Computed values

* TaIrZn2 (F-43m), (110) surface, 10.9 Å film: HSE06 calculated band gap 0.00 eV
* YAlN₂(010) slab (No. 33), film 10.5 angstroms in thickness: LDA ionization potential 4.24 eV
* In₃Ga₃SSe₅ (No. 8), two-dimensional structure, 2 monolayers: mBEEF (remark: doubtful) ionization potential 6.10 eV
* Hf₂RuRh(110) slab (No. 225), film 9.1 angstroms in thickness: r2SCAN+rVV10+SOC surface energy 2.17 J/m²
* AuSb(100) slab (No. 62), film 12.3 angstroms in thickness: MS-PBEl calculated band gap 0.00 eV
* NbMo₃ (No. 225): vdW-DF3-opt2 density of states within about 0.4 eV of the Fermi level 0.540 states/eV per atom
* double perovskite lanthanum zinc titanate, Hf dopant on a La site (Hf_La), 1/8 substitution: vdW-DF-cx (remark: doubtful: it includes the strain energy of another functional's geometry) substitution energy 2.38 eV
* Ba2SrZn (P4/mmm), neutral Zn interstitial, 32-atom cell: r2SCAN+SOC density of states within about 0.4 eV of the Fermi level 1.031 states/eV per atom
* PtPd₂Ag₆(100) slab (No. 12), film 12.7 angstroms in thickness: r²SCAN mean distance to the nearest neighbour 2.790 Å, distance between the film's outermost nuclei 11.29 Å, shortest distance between two atoms 2.694 Å
* Fe2Pt2Ni5 (C2/m), (001) surface, 6.2 Å film: r²SCAN net moment 1.20 μB per atom
* ZnP₂O₄H₄ (No. 51), neutral H-site vacancy (V_H) (site 1 of 2), pure-element reservoirs, 44-atom supercell: HSE06+D3(BJ) (remark: doubtful: it includes the strain energy of another functional's geometry) defect formation energy 1.77 eV
* ZrTiAg, (101) film, about 10 Å thick: HSE06 calculated band gap 0.00 eV
* BaCaAsP (No. 156): BEEF-vdW bulk modulus 40 GPa
* ordered In₀.₅Ga₀.₅Se (No. 51), Pb dopant on an In site (Pb_In), 1/8 substitution: LDA (remark: doubtful) net spin moment of the cell 0.000 μB, largest spin moment on one atom 0.000 μB
* CaZn (R-3m), (11-20) surface, 10.9 Å film: PET-OMat-S (machine-learned potential) surface energy 0.57 J/m²
* FePt2Ni (P4/mmm): r²SCAN lattice constant a 3.858 Å, lattice constant c 3.637 Å [measured: a = 3.871, c = 3.635 Å (ferronickelplatinum)]
* Mg₂TaN₃(100) slab (No. 36), film 15.2 angstroms in thickness: HSE06 ionization potential 5.41 eV
* Pt₃S₄Te₂ (No. 12): PBEsol energy of formation -0.38 eV per atom
* CsPrS2 (R-3m), (11-20) surface, 4.2 Å film: TASK net moment 0.50 μB per atom
* MgPtNiAl(110) slab (No. 216), film 12.8 angstroms in thickness: r2SCAN+rVV10 surface energy 1.58 J/m²
* cubic Laves phase ScIr₂, neutral Ir-on-Sc antisite defect (Ir_Sc), calculated in a cell of 24 atoms: TPSS density of states within about 0.4 eV of the Fermi level 0.903 states/eV per atom
* ZrNi₄In (No. 216), Co dopant on a Ni site (Co_Ni), 1/16 substitution: r2SCAN+rVV10 substitution energy 0.52 eV
* BaSrAg4Sn2S4Se4 (P2): HSE06 volume 26.5 Å³ per atom
* Ga₆NP₃As₂ (No. 6), neutral P-on-As antisite defect (P_As) (site 2 of 2), pure-element reservoirs, 24-atom supercell: LDA (remark: doubtful: it includes the strain energy of another functional's geometry) defect formation energy -0.18 eV
* Hf₂MoPtSi₂ (No. 31): PET-MAD-S 1.6 (machine-learned potential) shear modulus (Hill average) 99.20 GPa, Young's modulus (Hill average) 250.7 GPa, Poisson's ratio (Hill average) 0.264, longitudinal speed of sound in a polycrystal 5.090 km/s, transverse speed of sound in a polycrystal 2.883 km/s, elastic Debye temperature 376.2 K
* InGa₅N₆(100) slab (No. 5), film 4.9 angstroms in thickness: PBEsol electron affinity 4.56 eV
* MgTi₅N₆ (No. 12): SevenNet-0 (machine-learned potential) energy of formation -1.65 eV per atom
* Ni4Au3 (I4/mmm), (100) surface, 6.9 Å film: r²SCAN density of states within about 0.2 eV of the Fermi level 0.852 states/eV per atom, spin polarisation near the Fermi level -64.09 %, largest spin moment on one atom 0.911 μB
* YNbN₂O(010) slab (No. 26), film 12.3 angstroms in thickness: MACE-MPA-0 (machine-learned potential) surface energy 0.95 J/m²
* InSbS (No. 12), two-dimensional structure, 2 monolayers: HSE06+D3 calculated band gap 2.18 eV
* Mn3Se4Te2 (P3m1), neutral Se vacancy (site 1 of 4), 36-atom cell: HISS (remark: doubtful: the k-mesh, or the interpolation on it, may be too coarse) net spin moment of the cell 38.77 μB
* Y₃ScC₂Se₂(112̄0) slab (No. 156), film 9.1 angstroms in thickness: HSE06 ionization potential 4.16 eV